{"formula": "TaAgGa2", "sg": "P4/mmm, No. 123", "case": "at the lattice parameters of TaCuGa2", "xc": "r2SCAN meta-GGA", "density of states N(E) averaged over approximately EF ± 0.2 eV [states/eV per atom]": 0.214, "average Fermi velocity [10⁵ m/s]": 7.910, "G_VRH [GPa]": 89.84, "Young's modulus E in the Hill approximation [GPa]": 238.3, "C11 [GPa]": 331.6, "C12 [GPa]": 215.9}
{"formula": "AuCu6In", "sg": "P-6m2", "xc": "PET-OMat-S (machine-learned potential)", "remark": "without LO-TO splitting", "highest phonon wavenumber at q = 0 (without LO–TO splitting) [1/cm]": 214}
{"formula": "Pd3Sb2", "sg": "Ibam, No. 72", "xc": "BEEF-vdW", "remark": "doubtful: it includes the strain energy of another functional's geometry", "ΔEf [eV/atom]": -0.39}
{"formula": "CuAgP2O4", "sg": "P1, No. 1", "case": "at the lattice parameters of CuAgAs2O4", "xc": "GW (G0W0@PBEsol)", "computed energy gap [eV]": 4.25}
{"formula": "Ba2CaMgCd2P2As2", "sg": "Cm", "xc": "HSE06 hybrid DFT", "computed energy gap [eV]": 1.37}
{"formula": "HfReS2Se2", "sg": "P-3m1, No. 164", "xc": "r2SCAN+SOC", "net magnetic moment μ [μ_B/atom]": 0.26}
{"formula": "Sc4HfCd5", "sg": "P4/mmm", "xc": "DFT (PBEsol)", "cell volume per atom [A^3/atom]": 21.0}
{"formula": "Ti3Ga", "sg": "I4/mmm, No. 139", "xc": "DFT (PBEsol)", "ΔEf [eV/atom]": -0.34}